Relaxed structures from a DFT study of Ca on Hf's site in HfZrO4 (P-1)

They can include metastable forms and reference structures, such as a clean host or a free molecule. Learned potentials proposed many of the starting structures, and made any amorphous part.

A periodic cell (CaHf11O48Zr12), relaxed in HSE06 with forces of up to 0.54 eV/Å left:
72
Lattice="-6.0065 5.1987 -5.2178 -6.0416 -5.2094 -5.2139 -3.3502 0.0228 10.493" pbc="T T T"
O -8.624 -0.731 -7.176
Zr -10.361 0.154 -6.565
Hf -7.409 -2.369 -6.325
Hf -7.382 2.803 -6.283
O -9.132 1.74 -6.062
O -10.967 -1.27 -5.253
O -6.396 -3.963 -5.191
O -6.273 1.296 -5.089
O -11.396 1.271 -4.986
O -8.186 -1.661 -4.466
O -8.099 3.495 -4.397
Hf -9.836 -2.816 -4.094
Ca -4.739 -2.66 -4.088
Hf -9.813 2.413 -4.088
Zr -6.941 -0.213 -3.687
Zr -12.084 -0.214 -3.577
O -8.629 0.905 -3.385
O -10.502 -1.346 -2.676
O -5.267 3.894 -2.702
O -5.444 -1.213 -2.58
O -5.831 1.4 -2.475
O -5.729 -3.919 -2.392
O -10.91 1.377 -2.418
O -7.754 -0.962 -1.82
O -2.517 -0.84 -1.754
O -7.605 4.321 -1.81
O -12.826 -0.946 -1.739
Zr -9.354 0.223 -1.492
Zr -4.26 0.219 -1.493
Zr -14.545 0.178 -1.368
Hf -6.477 2.814 -1.053
Hf -6.45 -2.362 -1.048
O -3.124 1.823 -0.828
O -8.132 -3.516 -0.701
O -8.145 1.708 -0.739
O -10.039 -1.27 -0.082
O -4.897 -1.268 -0.04
O -10.426 1.28 0.166
O -5.373 1.266 0.17
O -13.052 0.621 0.513
O -7.239 -1.676 0.814
O -7.212 3.514 0.848
O -12.286 -1.829 0.904
Hf -8.922 -2.832 1.157
Hf -8.905 2.409 1.165
Zr -11.107 -0.25 1.459
Zr -0.843 -0.18 1.514
Zr -6.036 -0.221 1.585
O -2.558 0.943 1.842
O -7.727 0.906 1.892
O -7.72 -4.241 2.003
O -9.612 -1.323 2.501
O -4.428 -1.309 2.549
O -9.549 3.884 2.598
O -10.058 -3.82 2.78
O -4.904 1.337 2.778
O -10.094 1.358 2.763
O -6.807 -0.969 3.475
Zr -3.282 0.254 3.733
Zr -8.512 0.241 3.766
Hf -5.438 -2.298 4.22
Hf -5.575 2.784 4.185
O -7.283 1.691 4.499
O -7.083 -3.648 4.597
O -9.267 -1.17 5.103
O -3.866 -1.241 5.126
O -9.138 3.902 5.199
O -4.436 1.273 5.38
O -6.102 -1.731 6.092
Hf -8.034 2.394 6.394
Zr -5.127 -0.184 6.822
O -6.889 0.845 7.086

A periodic cell (CaHf11O48Zr12, charge -2), relaxed in HSE06 with forces of up to 0.15 eV/Å left:
72
Lattice="-6.0065 5.1987 -5.2178 -6.0416 -5.2094 -5.2139 -3.3502 0.0228 10.493" pbc="T T T"
O -8.527 -0.905 -6.976
Zr -10.243 0.226 -6.748
Hf -7.343 -2.41 -6.282
Hf -7.333 2.833 -6.289
O -9.063 1.748 -6.001
O -10.932 -1.266 -5.311
O -6.381 -4.007 -5.182
O -6.259 1.308 -5.078
O -11.37 1.284 -5.05
O -8.111 -1.761 -4.363
O -8.075 3.486 -4.398
Hf -9.837 -2.821 -4.113
Hf -9.805 2.396 -4.099
Zr -12.05 -0.216 -3.668
Zr -6.919 -0.227 -3.672
O -8.626 0.883 -3.39
O -10.481 -1.349 -2.702
O -5.318 3.852 -2.714
O -5.423 -1.247 -2.596
O -10.925 1.34 -2.465
O -5.821 1.374 -2.478
O -5.907 -3.921 -2.386
O -12.786 -0.887 -1.773
O -7.72 -0.901 -1.772
O -2.518 -0.863 -1.791
O -7.64 4.319 -1.788
Zr -9.378 0.225 -1.482
Zr -4.255 0.212 -1.51
Zr -14.498 0.265 -1.461
Hf -6.464 -2.385 -1.07
Hf -6.453 2.83 -1.073
O -8.215 -3.455 -0.781
O -8.17 1.728 -0.773
O -3.082 1.761 -0.801
O -10.045 -1.271 -0.089
O -4.887 -1.266 -0.06
O -5.378 1.264 0.138
O -10.482 1.273 0.165
O -7.216 -1.729 0.837
O -7.18 3.46 0.838
O -12.328 -1.763 0.858
Hf -8.953 -2.805 1.12
Hf -8.931 2.406 1.12
Zr -0.855 -0.177 1.521
Zr -11.185 -0.213 1.598
Zr -6.034 -0.216 1.559
O -7.784 -4.356 1.786
O -7.75 0.886 1.831
O -2.627 0.864 1.808
O -12.855 0.766 1.907
O -9.568 -1.33 2.529
O -4.461 -1.34 2.532
O -9.563 3.87 2.548
O -10.055 -3.815 2.746
O -10.052 1.372 2.791
O -4.929 1.352 2.751
O -6.772 -0.849 3.451
Zr -3.332 0.226 3.724
Zr -8.503 0.241 3.752
Hf -5.593 -2.371 4.183
Hf -5.57 2.824 4.163
O -7.261 -3.489 4.325
O -7.294 1.739 4.463
O -9.244 -1.152 5.126
O -3.897 -1.249 5.12
O -9.087 3.946 5.167
O -4.48 1.278 5.357
O -6.169 -1.669 6.019
Ca -8.05 -2.744 6.376
Hf -8.035 2.408 6.373
Zr -5.118 -0.205 6.775
O -6.868 0.879 7.078

A periodic cell (CaHf11O48Zr12, charge -1, net moment 1 μB), relaxed in HSE06:
72
Lattice="-6.0065 5.1987 -5.2178 -6.0416 -5.2094 -5.2139 -3.3502 0.0228 10.493" pbc="T T T"
O -8.516 -0.884 -6.964
Zr -10.248 0.219 -6.752
Hf -7.343 -2.392 -6.258
Hf -7.329 2.835 -6.29
O -9.071 1.766 -6.034
O -10.954 -1.272 -5.312
O -6.367 -4.006 -5.178
O -11.369 1.277 -5.065
O -6.265 1.307 -5.089
O -8.105 -1.762 -4.357
O -8.066 3.485 -4.401
Hf -9.842 -2.807 -4.127
Hf -9.787 2.39 -4.13
Zr -12.067 -0.223 -3.686
Zr -6.91 -0.222 -3.672
O -8.625 0.875 -3.4
O -10.487 -1.352 -2.709
O -5.343 3.849 -2.706
O -5.402 -1.257 -2.6
O -10.932 1.323 -2.504
O -5.819 1.374 -2.479
O -5.907 -3.921 -2.4
O -7.695 -0.885 -1.758
O -2.511 -0.838 -1.781
O -7.678 4.32 -1.77
O -12.763 -0.856 -1.749
Zr -9.371 0.203 -1.49
Zr -4.269 0.209 -1.496
Zr -14.482 0.251 -1.446
Hf -6.451 -2.392 -1.076
Hf -6.478 2.826 -1.068
O -8.216 -3.443 -0.795
O -8.209 1.746 -0.777
O -3.086 1.771 -0.819
O -10.036 -1.282 -0.087
O -4.885 -1.258 -0.06
O -10.498 1.245 0.133
O -5.391 1.269 0.136
O -7.222 3.46 0.844
O -12.312 -1.8 0.884
O -7.19 -1.744 0.852
Hf -8.927 -2.78 1.112
Hf -8.952 2.374 1.136
Zr -0.859 -0.169 1.523
Zr -11.186 -0.221 1.591
Zr -6.032 -0.207 1.557
O -7.799 -4.362 1.788
O -7.762 0.865 1.821
O -2.643 0.868 1.815
O -12.872 0.741 1.88
O -4.452 -1.355 2.522
O -9.562 -1.333 2.541
O -9.55 3.887 2.569
O -4.936 1.354 2.749
O -10.055 -3.804 2.757
O -10.053 1.372 2.778
O -6.75 -0.846 3.473
Zr -3.337 0.255 3.703
Zr -8.495 0.235 3.755
Hf -5.595 -2.439 4.066
Hf -5.575 2.824 4.169
O -7.284 -3.444 4.318
O -7.306 1.759 4.446
O -9.217 -1.153 5.143
O -4.057 -1.288 5.17
O -9.076 3.947 5.18
O -4.46 1.28 5.361
O -5.951 -1.738 6.043
Ca -8.037 -2.75 6.377
Hf -8.046 2.414 6.366
Zr -5.077 -0.07 6.874
O -6.891 0.828 7.043

A periodic cell (CaHf11O48Zr12, charge +2), relaxed in HSE06 with forces of up to 0.36 eV/Å left:
72
Lattice="-6.0065 5.1987 -5.2178 -6.0416 -5.2094 -5.2139 -3.3502 0.0228 10.493" pbc="T T T"
O -8.598 -0.771 -7.188
Zr -10.346 0.139 -6.572
Hf -7.416 -2.362 -6.307
Hf -7.415 2.799 -6.29
O -9.119 1.717 -6.056
O -6.315 -3.944 -5.259
O -10.974 -1.266 -5.256
O -6.266 1.323 -5.083
O -11.385 1.278 -4.988
O -8.207 -1.629 -4.491
O -8.121 3.525 -4.437
Hf -9.847 -2.807 -4.103
Ca -4.805 -2.63 -4.059
Hf -9.81 2.425 -4.093
Hf -4.747 2.404 -4.11
Zr -6.957 -0.198 -3.686
Zr -12.072 -0.158 -3.591
O -8.628 0.938 -3.352
O -10.549 -1.316 -2.666
O -5.28 3.902 -2.707
O -5.464 -1.187 -2.575
O -5.835 1.418 -2.476
O -5.716 -3.926 -2.398
O -10.927 1.371 -2.399
O -7.787 -1 -1.845
O -2.556 -0.866 -1.837
O -7.63 4.301 -1.844
O -12.883 -0.89 -1.713
Zr -9.336 0.223 -1.481
Zr -4.272 0.235 -1.495
Hf -6.474 2.829 -1.057
Hf -6.452 -2.357 -1.047
O -3.098 1.791 -0.807
O -8.093 -3.576 -0.653
O -8.128 1.708 -0.716
O -12.937 0.95 -0.399
O -10.012 -1.29 -0.053
O -4.897 -1.262 -0.053
O -10.402 1.274 0.19
O -5.377 1.277 0.161
O -7.246 -1.653 0.791
O -12.383 -1.576 0.812
O -12.935 0.475 0.773
O -7.232 3.577 0.872
Hf -8.907 -2.839 1.129
Hf -8.869 2.401 1.158
Zr -0.858 -0.177 1.514
Zr -10.905 -0.24 1.577
Zr -6.034 -0.216 1.568
O -7.716 0.908 1.916
O -2.526 0.988 1.853
O -7.684 -4.133 2.123
O -4.419 -1.302 2.534
O -9.617 3.872 2.539
O -9.53 -1.366 2.559
O -10.151 -3.838 2.695
O -10.051 1.338 2.789
O -4.892 1.359 2.756
O -6.785 -0.995 3.483
Zr -8.749 -5.058 3.686
Zr -3.284 0.27 3.716
Zr -8.442 0.247 3.811
Hf -5.379 -2.301 4.182
Hf -5.546 2.813 4.162
O -7.25 1.745 4.512
O -3.902 -1.231 5.111
O -9.269 -1.148 5.126
O -9.163 3.933 5.174
O -4.471 1.302 5.344
O -6.176 -1.814 5.998
Zr -5.224 -0.202 6.737
O -6.893 0.917 7.051

A periodic cell (CaHf11O48Zr12, charge +2), relaxed in HSE06 with forces of up to 0.14 eV/Å left:
72
Lattice="-6.0065 5.1987 -5.2178 -6.0416 -5.2094 -5.2139 -3.3502 0.0228 10.493" pbc="T T T"
O -8.592 -0.763 -7.195
Zr -10.346 0.14 -6.574
Hf -7.4 -2.373 -6.311
Hf -7.421 2.808 -6.292
O -9.124 1.72 -6.068
O -6.312 -3.955 -5.259
O -10.961 -1.27 -5.261
O -6.298 1.301 -5.086
O -11.383 1.274 -4.984
O -8.201 -1.643 -4.497
O -8.113 3.519 -4.439
Hf -9.843 -2.812 -4.111
Ca -4.794 -2.62 -4.053
Hf -9.812 2.418 -4.092
Hf -4.811 2.358 -4.098
Zr -6.975 -0.217 -3.683
Zr -12.072 -0.18 -3.574
O -8.641 0.923 -3.359
O -10.529 -1.329 -2.677
O -5.29 3.885 -2.704
O -5.469 -1.191 -2.571
O -5.855 1.4 -2.482
O -5.723 -3.933 -2.399
O -10.924 1.368 -2.389
O -7.632 4.301 -1.855
O -7.796 -1.011 -1.846
O -2.562 -0.867 -1.834
O -12.884 -0.956 -1.744
Zr -14.703 0.135 -1.515
Zr -9.341 0.223 -1.477
Zr -4.275 0.236 -1.491
Hf -6.477 2.835 -1.06
Hf -6.45 -2.365 -1.046
O -3.09 1.786 -0.806
O -8.098 -3.576 -0.651
O -8.129 1.705 -0.724
O -12.951 1.106 -0.369
O -10.061 -1.278 -0.051
O -4.9 -1.268 -0.05
O -10.393 1.306 0.201
O -5.373 1.273 0.153
O -7.26 -1.644 0.78
O -12.92 0.543 0.804
O -7.23 3.588 0.824
O -12.389 -1.661 0.865
Hf -8.909 -2.839 1.133
Hf -8.854 2.42 1.155
Zr -0.853 -0.173 1.51
Zr -10.894 -0.183 1.591
Zr -6.034 -0.226 1.561
O -7.708 0.921 1.913
O -2.524 0.984 1.851
O -7.674 -4.141 2.122
O -9.536 -1.359 2.546
O -4.419 -1.306 2.535
O -9.612 3.881 2.545
O -10.127 -3.834 2.703
O -10.048 1.342 2.788
O -4.896 1.348 2.751
O -6.79 -1.006 3.458
Zr -3.275 0.264 3.711
Zr -8.432 0.236 3.808
Hf -5.554 2.789 4.116
Hf -5.383 -2.294 4.192
O -7.257 1.703 4.534
O -9.264 -1.159 5.121
O -3.895 -1.22 5.111
O -9.146 3.919 5.175
O -4.472 1.315 5.35
O -6.188 -1.743 5.989
Zr -5.204 -0.183 6.749
O -6.876 0.955 7.082

A periodic cell (CaHf11O48Zr12), relaxed in DD-RSH-CAM with forces of up to 0.48 eV/Å left:
72
Lattice="-6.0065 5.1987 -5.2178 -6.0416 -5.2094 -5.2139 -3.3502 0.0228 10.493" pbc="T T T"
O -8.633 -0.74 -7.191
Zr -10.356 0.15 -6.561
Hf -7.412 -2.371 -6.325
Hf -7.382 2.804 -6.282
O -9.116 1.718 -6.037
O -10.977 -1.274 -5.263
O -6.385 -3.967 -5.191
O -6.26 1.3 -5.079
O -11.382 1.266 -4.977
O -8.2 -1.641 -4.486
O -8.108 3.513 -4.417
Hf -9.83 -2.816 -4.091
Ca -4.744 -2.653 -4.094
Hf -9.809 2.413 -4.088
Zr -6.95 -0.211 -3.689
Zr -12.09 -0.215 -3.576
O -8.612 0.928 -3.359
O -10.519 -1.343 -2.683
O -5.285 3.895 -2.706
O -5.461 -1.203 -2.583
O -5.814 1.401 -2.464
O -5.715 -3.921 -2.38
O -10.895 1.373 -2.412
O -7.771 -0.98 -1.841
O -2.535 -0.867 -1.78
O -7.62 4.301 -1.83
O -12.84 -0.958 -1.749
Zr -9.351 0.225 -1.489
Zr -4.258 0.218 -1.493
Zr -14.544 0.18 -1.372
Hf -6.482 2.813 -1.053
Hf -6.457 -2.361 -1.049
O -3.107 1.798 -0.803
O -8.118 -3.537 -0.679
O -8.131 1.688 -0.717
O -10.051 -1.271 -0.09
O -4.91 -1.274 -0.048
O -10.418 1.282 0.174
O -5.36 1.267 0.179
O -13.038 0.639 0.534
O -7.251 -1.658 0.794
O -7.224 3.532 0.83
O -12.29 -1.825 0.884
Hf -8.915 -2.834 1.159
Hf -8.902 2.409 1.164
Zr -11.11 -0.256 1.453
Zr -0.847 -0.182 1.514
Zr -6.04 -0.22 1.583
O -7.713 0.925 1.91
O -2.542 0.962 1.866
O -7.707 -4.226 2.022
O -9.624 -1.327 2.493
O -4.445 -1.31 2.541
O -9.563 3.889 2.59
O -10.046 -3.824 2.785
O -4.886 1.335 2.786
O -10.077 1.358 2.771
O -6.816 -0.976 3.451
Zr -3.277 0.251 3.737
Zr -8.507 0.242 3.765
Hf -5.449 -2.3 4.215
Hf -5.58 2.78 4.184
O -7.274 1.673 4.518
O -7.073 -3.669 4.61
O -9.283 -1.165 5.093
O -3.878 -1.25 5.114
O -9.144 3.905 5.192
O -4.422 1.275 5.388
O -6.125 -1.693 6.055
Hf -8.029 2.396 6.395
Zr -5.133 -0.183 6.82
O -6.872 0.871 7.114

A periodic cell (CaHf11O48Zr12, charge -2), relaxed in DD-RSH-CAM with forces of up to 0.13 eV/Å left:
72
Lattice="-6.0065 5.1987 -5.2178 -6.0416 -5.2094 -5.2139 -3.3502 0.0228 10.493" pbc="T T T"
O -8.543 -0.938 -7
Zr -10.236 0.225 -6.746
Hf -7.347 -2.413 -6.279
Hf -7.339 2.833 -6.291
O -9.048 1.723 -5.976
O -10.944 -1.27 -5.321
O -6.37 -4.007 -5.176
O -6.248 1.31 -5.069
O -11.358 1.286 -5.039
O -8.126 -1.738 -4.386
O -8.089 3.509 -4.423
Hf -9.833 -2.821 -4.11
Hf -9.801 2.396 -4.098
Zr -12.055 -0.218 -3.668
Zr -6.926 -0.228 -3.671
O -8.608 0.909 -3.364
O -10.497 -1.346 -2.71
O -5.333 3.855 -2.725
O -5.439 -1.239 -2.6
O -10.909 1.336 -2.456
O -5.805 1.375 -2.469
O -5.892 -3.927 -2.374
O -12.803 -0.912 -1.797
O -7.738 -0.925 -1.796
O -2.537 -0.887 -1.816
O -7.656 4.296 -1.813
Zr -9.371 0.226 -1.481
Zr -4.252 0.213 -1.511
Zr -14.49 0.265 -1.459
Hf -6.469 -2.384 -1.074
Hf -6.458 2.832 -1.076
O -8.201 -3.479 -0.757
O -3.07 1.735 -0.776
O -8.156 1.706 -0.75
O -10.057 -1.274 -0.1
O -4.9 -1.269 -0.069
O -5.366 1.266 0.148
O -10.469 1.275 0.175
O -12.343 -1.738 0.833
O -7.23 -1.705 0.812
O -7.195 3.484 0.812
Hf -8.948 -2.805 1.121
Hf -8.926 2.407 1.12
Zr -0.86 -0.175 1.518
Zr -11.19 -0.215 1.599
Zr -6.041 -0.216 1.558
O -7.765 -4.332 1.81
O -2.61 0.888 1.833
O -12.834 0.789 1.935
O -7.732 0.911 1.855
O -9.583 -1.328 2.52
O -4.477 -1.337 2.522
O -9.581 3.873 2.537
O -10.038 -3.817 2.754
O -4.913 1.347 2.761
O -10.035 1.369 2.8
O -6.79 -0.874 3.424
Zr -3.326 0.225 3.726
Zr -8.497 0.241 3.752
Hf -5.599 -2.371 4.181
Hf -5.575 2.824 4.162
O -7.243 -3.516 4.35
O -7.281 1.715 4.486
O -3.909 -1.253 5.11
O -9.257 -1.148 5.116
O -9.101 3.941 5.155
O -4.467 1.282 5.367
O -6.185 -1.635 5.991
Ca -8.046 -2.742 6.378
Hf -8.032 2.409 6.373
Zr -5.124 -0.201 6.775
O -6.851 0.906 7.103

A periodic cell (CaHf11O48Zr12, charge -1, net moment 1 μB), relaxed in DD-RSH-CAM:
72
Lattice="-6.0065 5.1987 -5.2178 -6.0416 -5.2094 -5.2139 -3.3502 0.0228 10.493" pbc="T T T"
O -8.533 -0.915 -6.989
Zr -10.243 0.217 -6.75
Hf -7.348 -2.394 -6.257
Hf -7.333 2.835 -6.292
O -9.056 1.74 -6.009
O -10.964 -1.276 -5.32
O -6.362 -4.009 -5.176
O -11.359 1.278 -5.055
O -6.254 1.31 -5.081
O -8.119 -1.742 -4.379
O -8.079 3.506 -4.425
Hf -9.839 -2.811 -4.124
Hf -9.785 2.39 -4.131
Zr -12.07 -0.225 -3.687
Zr -6.915 -0.221 -3.673
O -8.609 0.898 -3.375
O -10.501 -1.351 -2.717
O -5.356 3.853 -2.718
O -5.417 -1.249 -2.605
O -10.917 1.321 -2.494
O -5.803 1.373 -2.471
O -5.897 -3.928 -2.389
O -12.778 -0.88 -1.773
O -7.713 -0.909 -1.785
O -2.527 -0.861 -1.807
O -7.692 4.297 -1.795
Zr -9.365 0.203 -1.488
Zr -4.265 0.209 -1.497
Zr -14.473 0.25 -1.443
Hf -6.455 -2.392 -1.077
Hf -6.481 2.827 -1.071
O -8.202 -3.467 -0.772
O -8.192 1.722 -0.756
O -3.073 1.745 -0.793
O -10.045 -1.284 -0.098
O -4.896 -1.261 -0.07
O -10.487 1.249 0.143
O -5.378 1.27 0.145
O -7.205 -1.718 0.826
O -7.235 3.485 0.819
O -12.328 -1.773 0.858
Hf -8.921 -2.778 1.112
Hf -8.95 2.381 1.131
Zr -0.866 -0.171 1.522
Zr -11.19 -0.223 1.591
Zr -6.037 -0.206 1.556
O -7.778 -4.336 1.813
O -7.746 0.892 1.842
O -2.628 0.889 1.842
O -12.852 0.764 1.909
O -4.469 -1.355 2.511
O -9.575 -1.329 2.532
O -9.563 3.893 2.563
O -10.039 -3.808 2.764
O -4.921 1.347 2.76
O -10.038 1.373 2.784
O -6.77 -0.872 3.447
Zr -3.333 0.249 3.71
Zr -8.492 0.237 3.753
Hf -5.594 -2.44 4.062
Hf -5.578 2.823 4.168
O -7.263 -3.471 4.345
O -7.292 1.734 4.468
O -9.23 -1.151 5.132
O -4.076 -1.288 5.166
O -9.088 3.942 5.171
O -4.446 1.287 5.375
O -5.98 -1.704 6.024
Ca -8.048 -2.759 6.381
Hf -8.043 2.415 6.364
Zr -5.069 -0.061 6.879
O -6.868 0.857 7.07

A periodic cell (CaHf11O48Zr12, charge +2), relaxed in DD-RSH-CAM with forces of up to 0.15 eV/Å left:
72
Lattice="-6.0065 5.1987 -5.2178 -6.0416 -5.2094 -5.2139 -3.3502 0.0228 10.493" pbc="T T T"
O -8.59 -0.805 -7.231
Zr -10.335 0.134 -6.573
Hf -7.39 -2.391 -6.302
Hf -7.43 2.824 -6.292
O -9.095 1.681 -6.05
O -10.969 -1.278 -5.278
O -6.344 -3.962 -5.249
O -6.258 1.313 -5.065
O -11.362 1.274 -4.986
O -8.207 -1.621 -4.519
O -8.139 3.537 -4.463
Hf -9.828 -2.811 -4.124
Ca -4.778 -2.665 -4.096
Hf -9.811 2.414 -4.088
Hf -4.816 2.38 -4.08
Zr -6.97 -0.224 -3.681
Zr -12.078 -0.194 -3.592
O -8.617 0.945 -3.328
O -10.523 -1.315 -2.693
O -5.317 3.889 -2.703
O -5.468 -1.2 -2.591
O -5.839 1.391 -2.476
O -5.698 -3.941 -2.397
O -10.91 1.355 -2.371
O -12.938 -1.087 -1.912
O -7.801 -1.025 -1.862
O -2.584 -0.883 -1.859
O -7.663 4.277 -1.889
Zr -14.662 0.12 -1.518
Zr -9.329 0.226 -1.473
Zr -4.274 0.235 -1.496
Hf -6.446 -2.366 -1.056
Hf -6.488 2.836 -1.075
O -3.073 1.759 -0.779
O -8.114 1.673 -0.691
O -8.081 -3.599 -0.635
O -13.022 0.938 -0.286
O -4.911 -1.275 -0.059
O -10.109 -1.289 -0.04
O -10.382 1.315 0.233
O -5.363 1.273 0.159
O -12.599 -1.173 0.72
O -7.252 3.627 0.737
O -7.272 -1.622 0.759
O -12.954 0.198 0.894
Hf -8.894 -2.849 1.135
Hf -8.834 2.443 1.161
Zr -0.879 -0.168 1.502
Zr -10.834 -0.177 1.633
Zr -6.039 -0.227 1.557
O -2.522 0.999 1.878
O -7.674 0.966 1.968
O -7.643 -4.121 2.139
O -4.45 -1.314 2.531
O -9.631 3.886 2.537
O -9.501 -1.352 2.553
O -10.085 -3.841 2.711
O -10.011 1.341 2.822
O -4.88 1.367 2.753
O -6.786 -0.984 3.456
Zr -3.276 0.258 3.718
Zr -8.39 0.262 3.846
Hf -5.538 2.811 4.066
Hf -5.401 -2.307 4.208
O -7.199 1.742 4.632
O -3.913 -1.23 5.1
O -9.263 -1.15 5.114
O -9.178 3.921 5.171
O -4.457 1.322 5.352
O -6.207 -1.699 5.976
Zr -5.21 -0.163 6.756
O -6.842 1.025 7.128

A periodic cell (CaHf11O48Zr12, charge +2), relaxed in HSE06 with forces of up to 0.34 eV/Å left:
72
Lattice="-6.0065 5.1987 -5.2178 -6.0416 -5.2094 -5.2139 -3.3502 0.0228 10.493" pbc="T T T"
O -8.593 -0.81 -7.219
Zr -10.342 0.137 -6.571
Hf -7.387 -2.389 -6.298
Hf -7.425 2.827 -6.293
O -9.107 1.7 -6.072
O -10.961 -1.275 -5.265
O -6.348 -3.96 -5.249
O -6.271 1.313 -5.07
O -11.375 1.28 -4.995
O -8.191 -1.643 -4.496
O -8.124 3.517 -4.442
Hf -9.832 -2.813 -4.126
Ca -4.773 -2.675 -4.091
Hf -9.813 2.414 -4.085
Hf -4.821 2.38 -4.085
Zr -6.961 -0.227 -3.676
Zr -12.074 -0.195 -3.59
O -8.633 0.923 -3.352
O -10.504 -1.319 -2.688
O -5.297 3.886 -2.698
O -5.449 -1.208 -2.588
O -5.858 1.39 -2.485
O -5.713 -3.942 -2.403
O -10.923 1.352 -2.376
O -12.927 -1.074 -1.897
O -7.65 4.29 -1.872
O -7.786 -1.013 -1.841
O -2.565 -0.856 -1.834
Zr -14.666 0.133 -1.523
Zr -9.331 0.219 -1.475
Zr -4.277 0.239 -1.496
Hf -6.44 -2.368 -1.053
Hf -6.484 2.837 -1.073
O -3.09 1.784 -0.802
O -8.095 -3.583 -0.658
O -8.126 1.689 -0.715
O -13.008 0.976 -0.313
O -4.895 -1.271 -0.054
O -10.099 -1.298 -0.035
O -10.385 1.301 0.227
O -5.377 1.272 0.153
O -12.591 -1.157 0.718
O -7.262 -1.633 0.775
O -7.248 3.616 0.754
O -12.971 0.225 0.888
Hf -8.901 -2.844 1.126
Hf -8.839 2.438 1.158
Zr -0.874 -0.168 1.504
Zr -10.834 -0.181 1.64
Zr -6.033 -0.231 1.561
O -2.54 0.978 1.852
O -7.687 0.949 1.951
O -7.647 -4.117 2.124
O -4.437 -1.318 2.54
O -9.624 3.884 2.532
O -9.494 -1.35 2.56
O -10.099 -3.831 2.705
O -4.898 1.364 2.744
O -10.017 1.35 2.824
O -6.782 -0.991 3.477
Zr -3.284 0.255 3.713
Zr -8.393 0.26 3.846
Hf -5.539 2.813 4.066
Hf -5.405 -2.32 4.218
O -7.205 1.747 4.622
O -9.25 -1.151 5.123
O -3.909 -1.234 5.107
O -9.165 3.925 5.173
O -4.472 1.316 5.342
O -6.191 -1.735 6.01
Zr -5.208 -0.166 6.753
O -6.85 1.017 7.109

A periodic cell (CaHf11O48Zr12, charge +1, net moment 1 μB), relaxed in HSE06 with forces of up to 0.24 eV/Å left:
72
Lattice="-6.0065 5.1987 -5.2178 -6.0416 -5.2094 -5.2139 -3.3502 0.0228 10.493" pbc="T T T"
O -8.595 -0.833 -7.129
Zr -10.333 0.186 -6.637
Hf -7.43 -2.356 -6.304
Hf -7.33 2.822 -6.318
O -9.071 1.717 -6.04
O -10.973 -1.264 -5.305
O -6.443 -3.993 -5.226
O -11.38 1.269 -5.064
O -6.243 1.351 -5.092
O -8.082 3.503 -4.451
O -8.156 -1.706 -4.431
Ca -4.937 -2.695 -4.19
Hf -9.791 2.41 -4.155
Hf -9.846 -2.823 -4.125
Zr -12.084 -0.232 -3.666
Zr -6.937 -0.169 -3.701
O -8.627 0.912 -3.396
O -10.495 -1.354 -2.714
O -5.302 3.914 -2.723
O -5.443 -1.217 -2.627
O -10.933 1.332 -2.525
O -5.803 1.41 -2.503
O -5.802 -3.925 -2.425
O -12.771 -0.852 -1.758
O -7.716 -0.905 -1.798
O -2.519 -0.836 -1.828
O -7.687 4.302 -1.811
Zr -9.353 0.205 -1.52
Zr -4.281 0.204 -1.526
Zr -14.482 0.263 -1.433
Hf -6.451 -2.374 -1.092
Hf -6.497 2.82 -1.081
O -3.128 1.795 -0.861
O -8.166 -3.499 -0.79
O -8.218 1.757 -0.78
O -9.983 -1.295 -0.092
O -4.88 -1.26 -0.089
O -10.484 1.223 0.112
O -5.398 1.271 0.134
O -7.174 -1.73 0.829
O -7.257 3.496 0.816
O -12.33 -1.654 0.851
Hf -8.874 -2.815 1.079
Hf -8.949 2.388 1.134
Zr -10.977 -0.297 1.548
Zr -0.89 -0.185 1.5
Zr -6.024 -0.196 1.554
O -12.105 2.482 1.73
O -7.777 -4.334 1.847
O -7.739 0.872 1.828
O -2.631 0.895 1.831
O -12.548 1.262 1.796
O -9.536 -1.364 2.524
O -4.44 -1.349 2.519
O -9.544 3.885 2.567
O -10.084 -3.816 2.718
O -9.996 1.326 2.78
O -4.931 1.346 2.754
O -6.735 -0.876 3.539
Zr -3.358 0.232 3.71
Zr -8.442 0.269 3.775
Hf -5.554 -2.485 4.028
Hf -5.557 2.844 4.154
O -7.246 -3.456 4.433
O -7.272 1.787 4.459
O -9.302 -1.103 5.088
O -9.08 3.966 5.175
O -4.31 -1.298 5.255
O -4.435 1.298 5.345
Hf -8.028 2.448 6.357
Zr -5.038 -0.041 6.884
O -6.889 0.776 6.96
